Simulation summary

crystal & symmetry & method & closest Eu–Sn contact distance [angstrom] \\
\hline
EuSn$_3$ & Pm$\bar{3}$m & r2SCAN meta-GGA & 3.36 \\